Compound & Case & Method & Remark & Result \\
\hline
*SiH3SiHSiH3 → *SiH3SiH + *SiH3 on the Si-terminated (111) facet of NiSi2 & - & harmonic transition-state theory on RPBE//rev-vdW-DF2 & - & decadic logarithm of the forward rate coefficient in s⁻¹ at 200 °C 4.7; decadic logarithm of the forward rate coefficient in s⁻¹ at 300 °C 6.0; decadic logarithm of the forward rate coefficient in s⁻¹ at 400 °C 6.9; common logarithm of the rate constant of the back reaction in s⁻¹ per site, at 300 °C and unit coverages 4.2 \\
elementary step C2H5* → CH3* + CH2* on Ni-terminated δ-phase Ni2Si(100) (b < a < c setting) & - & harmonic transition-state theory on RPBE//rev-vdW-DF2 & - & decadic logarithm of the forward rate coefficient in s⁻¹ at 200 °C 3.0; decadic logarithm of the forward rate coefficient in s⁻¹ at 300 °C 4.8; decadic logarithm of the forward rate coefficient in s⁻¹ at 400 °C 6.1; common logarithm of the rate constant of the back reaction in s⁻¹ per site, at 300 °C and unit coverages 8.4 \\
transfer of one CH3CH(CH2)CH3 ligand from adsorbed Al(CH3CH(CH2)CH3)2(Me-amd) to the Al/Rh-terminated RhAl(110) surface to leave adsorbed Al(CH3CH(CH2)CH3)(Me-amd) & Me-amd: N,N'-dimethylacetamidinate & harmonic transition-state theory on r2SCAN+rVV10//rev-vdW-DF2 & the same calculation in rev-vdW-DF2 missed its lab check on barriers & decadic logarithm of the forward rate coefficient in s⁻¹ at 200 °C 9.5; decadic logarithm of the forward rate coefficient in s⁻¹ at 300 °C 10.3; decadic logarithm of the forward rate coefficient in s⁻¹ at 400 °C 10.8; common logarithm of the rate constant of the back reaction in s⁻¹ per site, at 300 °C and unit coverages 5.2; log10 of the reactive uptake coefficient per gas-surface collision at T = 300 °C 0.0 \\
surface reaction MoN(CO)(ads) → Mo(CO)(ads) + N(ads) on the Mo/N termination of β-Mo2N(001) & - & harmonic transition-state theory on r2SCAN+rVV10//rev-vdW-DF2 & the same calculation in rev-vdW-DF2 missed its lab check on barriers; the saddle has no imaginary mode on a rigid slab & decadic logarithm of the forward rate coefficient in s⁻¹ at 200 °C 4.8; decadic logarithm of the forward rate coefficient in s⁻¹ at 300 °C 6.1; decadic logarithm of the forward rate coefficient in s⁻¹ at 400 °C 7.1; common logarithm of the rate constant of the back reaction in s⁻¹ per site, at 300 °C and unit coverages 7.6 \\
the reaction Ni(CH2CHCH2)(Cp)* + H* → Ni(CH2CHCH2)* + CpH* on Ni/Si-terminated NiSi(111) & - & harmonic transition-state theory on r2SCAN+rVV10//rev-vdW-DF2 & the same calculation in rev-vdW-DF2 missed its lab check on barriers; the path may rise further; the barrier may be far too high, as the path may not begin at the reactant's lowest pose; only an estimate, as no saddle converged & log10 k_fwd (s⁻¹ per site, unit coverages) at 200 °C -5.8; log10 k_fwd (s⁻¹ per site, unit coverages) at 300 °C -2.5; log10 k_fwd (s⁻¹ per site, unit coverages) at 400 °C -0.2; common logarithm of the rate constant of the back reaction in s⁻¹ per site, at 300 °C and unit coverages -19.1 \\
reaction Ru(CH3NC(CH3)NCH2)(Me-amd)(CO)2* → Ru(Me-amd)(CO)2* + CH3NC(CH3)NCH2* on Ru/Si-terminated CsCl-type RuSi(110) & Me-amd: N,N'-dimethylacetamidinate & harmonic transition-state theory on r2SCAN+rVV10//rev-vdW-DF2 & the same calculation in rev-vdW-DF2 missed its lab check on barriers & decadic logarithm of the forward rate coefficient in s⁻¹ at 200 °C 3.1; decadic logarithm of the forward rate coefficient in s⁻¹ at 300 °C 5.0; decadic logarithm of the forward rate coefficient in s⁻¹ at 400 °C 6.3; common logarithm of the rate constant of the back reaction in s⁻¹ per site, at 300 °C and unit coverages -2.8 \\
the reaction SiH2OH* → SiH2* + OH* on Mo(111) & - & harmonic transition-state theory on optB88-vdW//rev-vdW-DF2 & the same calculation in rev-vdW-DF2 missed its lab check on barriers & decadic logarithm of the forward rate coefficient in s⁻¹ at 200 °C 7.8; decadic logarithm of the forward rate coefficient in s⁻¹ at 300 °C 8.8; decadic logarithm of the forward rate coefficient in s⁻¹ at 400 °C 9.5; common logarithm of the rate constant of the back reaction in s⁻¹ per site, at 300 °C and unit coverages 6.9 \\
reaction Pt(CH3)2(a) → Pt(CH2)(CH3)(a) + H(a) on PtSi(011), Si termination, b < a < c axis convention & - & harmonic transition-state theory on rev-vdW-DF2 & this method missed its lab check on barriers; a pose with a barely broken bond is lower & decadic logarithm of the forward rate coefficient in s⁻¹ at 200 °C -2.7; decadic logarithm of the forward rate coefficient in s⁻¹ at 300 °C -0.1; decadic logarithm of the forward rate coefficient in s⁻¹ at 400 °C 1.7 \\
the reaction SiI3N(CH3)2* → SiI2N(CH3)2* + I* on Si-terminated tetragonal WSi2(112) & - & harmonic transition-state theory on r2SCAN+rVV10//rev-vdW-DF2 & the same calculation in rev-vdW-DF2 missed its lab check on barriers & decadic logarithm of the forward rate coefficient in s⁻¹ at 200 °C 9.1; decadic logarithm of the forward rate coefficient in s⁻¹ at 300 °C 9.7; decadic logarithm of the forward rate coefficient in s⁻¹ at 400 °C 10.2; common logarithm of the rate constant of the back reaction in s⁻¹ per site, at 300 °C and unit coverages -6.9; log10 of the reactive uptake coefficient per gas-surface collision at T = 300 °C 0.0 \\
the reaction Al(CH3)2Cl* → Al(CH3)2* + Cl* on Al-terminated RuAl(100) & - & harmonic transition-state theory on optB88-vdW//rev-vdW-DF2 & the same calculation in rev-vdW-DF2 missed its lab check on barriers & decadic logarithm of the forward rate coefficient in s⁻¹ at 200 °C 7.7; decadic logarithm of the forward rate coefficient in s⁻¹ at 300 °C 8.7; decadic logarithm of the forward rate coefficient in s⁻¹ at 400 °C 9.3; common logarithm of the rate constant of the back reaction in s⁻¹ per site, at 300 °C and unit coverages 11.9; log10 of the reactive uptake coefficient per gas-surface collision at T = 300 °C 0.0 \\
reaction Pt(acac)* → Pt* + acac* on Pt(111) & acac: acetylacetonate & harmonic transition-state theory on optB88-vdW//rev-vdW-DF2 & the same calculation in rev-vdW-DF2 missed its lab check on barriers & decadic logarithm of the forward rate coefficient in s⁻¹ at 200 °C 3.9; decadic logarithm of the forward rate coefficient in s⁻¹ at 300 °C 5.5; decadic logarithm of the forward rate coefficient in s⁻¹ at 400 °C 6.5; common logarithm of the rate constant of the back reaction in s⁻¹ per site, at 300 °C and unit coverages 12.6 \\
the reaction tmm* + O* → CH2C(CH)CH2* + OH* on Ru(0001) & tmm: trimethylenemethane & harmonic transition-state theory on RPBE//rev-vdW-DF2 & - & log10 k_fwd (s⁻¹ per site, unit coverages) at 200 °C -6.0; log10 k_fwd (s⁻¹ per site, unit coverages) at 300 °C -2.6; log10 k_fwd (s⁻¹ per site, unit coverages) at 400 °C -0.2; common logarithm of the rate constant of the back reaction in s⁻¹ per site, at 300 °C and unit coverages 5.0 \\
CH2CH* + O* -> CH2C* + OH* on Cu (111) & - & harmonic transition-state theory on r2SCAN+rVV10//rev-vdW-DF2 & the same calculation in rev-vdW-DF2 missed its lab check on barriers & log10 k_fwd (s⁻¹ per site, unit coverages) at 200 °C 3.5; log10 k_fwd (s⁻¹ per site, unit coverages) at 300 °C 5.2; log10 k_fwd (s⁻¹ per site, unit coverages) at 400 °C 6.4; common logarithm of the rate constant of the back reaction in s⁻¹ per site, at 300 °C and unit coverages 2.4 \\
splitting of chemisorbed SiBrCl2 into adsorbed SiCl2 and a bromine adatom on Si-terminated Mo5Si3(110) & - & harmonic transition-state theory on optB88-vdW//rev-vdW-DF2 & the same calculation in rev-vdW-DF2 missed its lab check on barriers & decadic logarithm of the forward rate coefficient in s⁻¹ at 200 °C 10.6; decadic logarithm of the forward rate coefficient in s⁻¹ at 300 °C 11.0; decadic logarithm of the forward rate coefficient in s⁻¹ at 400 °C 11.2; common logarithm of the rate constant of the back reaction in s⁻¹ per site, at 300 °C and unit coverages 2.0 \\
breakdown of AlH(CH3)Br already adsorbed on Al/Sc-terminated Al3Sc(111) into AlHBr* and CH3* & - & harmonic transition-state theory on rev-vdW-DF2 & this method missed its lab check on barriers & decadic logarithm of the forward rate coefficient in s⁻¹ at 200 °C 3.9; decadic logarithm of the forward rate coefficient in s⁻¹ at 300 °C 5.3; decadic logarithm of the forward rate coefficient in s⁻¹ at 400 °C 6.4; common logarithm of the rate constant of the back reaction in s⁻¹ per site, at 300 °C and unit coverages 7.3; log10 of the reactive uptake coefficient per gas-surface collision at T = 300 °C 0.0 \\
the reaction HCN* → CN* + H* on Co/Si-terminated CoSi2(110) & - & harmonic transition-state theory on RPBE//rev-vdW-DF2 & - & decadic logarithm of the forward rate coefficient in s⁻¹ at 200 °C 4.1; decadic logarithm of the forward rate coefficient in s⁻¹ at 300 °C 5.7; decadic logarithm of the forward rate coefficient in s⁻¹ at 400 °C 6.8; common logarithm of the rate constant of the back reaction in s⁻¹ per site, at 300 °C and unit coverages 8.1; log10 of the reactive uptake coefficient per gas-surface collision at T = 300 °C -5.0 \\
SiHCl2* → SiCl2* + H* on Ni(111) & - & harmonic transition-state theory on RPBE//rev-vdW-DF2 & the saddle is mainly another motion than the bond's breaking & decadic logarithm of the forward rate coefficient in s⁻¹ at 200 °C 13.0; decadic logarithm of the forward rate coefficient in s⁻¹ at 300 °C 13.0; decadic logarithm of the forward rate coefficient in s⁻¹ at 400 °C 13.0; common logarithm of the rate constant of the back reaction in s⁻¹ per site, at 300 °C and unit coverages 6.5 \\
breakup of a C6 chain into 2 CCC units (all species adsorbed) on the (111) face of rhodium & chain-C6: a chain of bare carbon atoms & harmonic transition-state theory on RPBE//rev-vdW-DF2 & the surface itself rearranges & decadic logarithm of the forward rate coefficient in s⁻¹ at 200 °C -4.2; decadic logarithm of the forward rate coefficient in s⁻¹ at 300 °C -1.4; decadic logarithm of the forward rate coefficient in s⁻¹ at 400 °C 0.6; common logarithm of the rate constant of the back reaction in s⁻¹ per site, at 300 °C and unit coverages 1.9 \\
Ta(N(CH3)2)4 → Ta(N(CH3)2)3 + N(CH3)2 (all species adsorbed, TaSi2(10-12), Si termination) & - & harmonic transition-state theory on r2SCAN+rVV10//rev-vdW-DF2 & the same calculation in rev-vdW-DF2 missed its lab check on barriers & decadic logarithm of the forward rate coefficient in s⁻¹ at 200 °C 6.8; decadic logarithm of the forward rate coefficient in s⁻¹ at 300 °C 7.9; decadic logarithm of the forward rate coefficient in s⁻¹ at 400 °C 8.6; common logarithm of the rate constant of the back reaction in s⁻¹ per site, at 300 °C and unit coverages -9.3 \\
the reaction CH3C(CH2)(CH3)N* → CH3C(CH3)N* + CH2* on W(110) & - & harmonic transition-state theory on RPBE//rev-vdW-DF2 & - & decadic logarithm of the forward rate coefficient in s⁻¹ at 200 °C 7.7; decadic logarithm of the forward rate coefficient in s⁻¹ at 300 °C 8.7; decadic logarithm of the forward rate coefficient in s⁻¹ at 400 °C 9.5; common logarithm of the rate constant of the back reaction in s⁻¹ per site, at 300 °C and unit coverages 3.7 \\
surface reaction P2_ads → 2 P_ads at the Al/Co-terminated (110) surface of CoAl & - & harmonic transition-state theory on RPBE//rev-vdW-DF2 & the saddle has no imaginary mode on a rigid slab & decadic logarithm of the forward rate coefficient in s⁻¹ at 200 °C 10.0; decadic logarithm of the forward rate coefficient in s⁻¹ at 300 °C 10.5; decadic logarithm of the forward rate coefficient in s⁻¹ at 400 °C 10.8; common logarithm of the rate constant of the back reaction in s⁻¹ per site, at 300 °C and unit coverages 4.3 \\
the reaction SiH3SiH2SiH2* → SiH3SiH2* + SiH2* on Si-terminated TiSi(210) (axes b < c < a) & - & harmonic transition-state theory on r2SCAN+rVV10//rev-vdW-DF2 & the same calculation in rev-vdW-DF2 missed its lab check on barriers; an adsorbate has partly split & decadic logarithm of the forward rate coefficient in s⁻¹ at 200 °C 4.9; decadic logarithm of the forward rate coefficient in s⁻¹ at 300 °C 6.4; decadic logarithm of the forward rate coefficient in s⁻¹ at 400 °C 7.5 \\
reaction AlCpCl* → Al(Cp)* + Cl* on Al-terminated θ-CuAl2(001) & - & harmonic transition-state theory on r2SCAN+rVV10//rev-vdW-DF2 & the same calculation in rev-vdW-DF2 missed its lab check on barriers & decadic logarithm of the forward rate coefficient in s⁻¹ at 200 °C 6.7; decadic logarithm of the forward rate coefficient in s⁻¹ at 300 °C 7.4; decadic logarithm of the forward rate coefficient in s⁻¹ at 400 °C 7.9; common logarithm of the rate constant of the back reaction in s⁻¹ per site, at 300 °C and unit coverages 8.6 \\
reaction Ir(MeCp)(cod)* → Ir(cyclo[CCH2CH2CHCHCH2CH2CH])(MeCp)* + H* on Ir(211) & cod: 1,5-cyclooctadiene & harmonic transition-state theory on RPBE//rev-vdW-DF2 & - & decadic logarithm of the forward rate coefficient in s⁻¹ at 200 °C 10.1; decadic logarithm of the forward rate coefficient in s⁻¹ at 300 °C 10.6; decadic logarithm of the forward rate coefficient in s⁻¹ at 400 °C 11.0; common logarithm of the rate constant of the back reaction in s⁻¹ per site, at 300 °C and unit coverages -3.5; log10 of the reactive uptake coefficient per gas-surface collision at T = 300 °C 0.0 \\